Within r2SCAN+rVV10, α-Al2O3 (0001), hydroxylated to 15.3 bridging OH per nm², with 4.4 HCl adsorbed per nm² (simulation cell with a 1.37 nm² cross-section parallel to the surface) (remark: from a provisional projection) is found to have a mean H-Cl ICOHP for added hydrogen bonded to 1 Cl of -6.82 eV and a mean hydrogen–chlorine bond order (ICOBI) for added hydrogen bound to 1 Cl of 0.74.